Calculated properties

At the HSE06 level, a defect pair of a Nb atom occupying a Hf lattice site and the H interstitial in monoclinic hafnia (No. 14) (charge +1, spin 1/2, about C1 symmetry, nucleus: Hf with 7 O at 2.04 to 2.24 Å, 3.52 Å from the atom with the most spin) shows an integrated spin magnetization in the atom's Voronoi volume of 0.003 electrons and a d-orbital spin population in the atom's PAW sphere of 0.002 electrons.